First-principles data

Compound & System & Functional & Remark & Work function of the uncoated surface [eV] \\
\hline
unmodified copper (111) & ordered monolayer of the thiol C12H10S (R-SH → RS* + ½ H2, R = biphenyl-4-yl), 1-molecule cell, 3.64 molecules/nm² & r²SCAN+rVV10 on rev-vdW-DF2 geometries & not checked against measurements & 4.95 \\